Computed values

Within DFT (PBEsol), the band of the bend of OH bonded to two Ga (the 3rd highest in wavenumber of 6 such; 2 modes per cell) on hydroxylated β-Ga2O3(010), with 5.8 terminal OH and 5.8 bridging OH per nm² (1.4 nm² cell) (remark: such values missed their lab check in r2SCAN+rVV10) is found to have a mean harmonic wavenumber weighted by IR intensity of 1129 cm-1.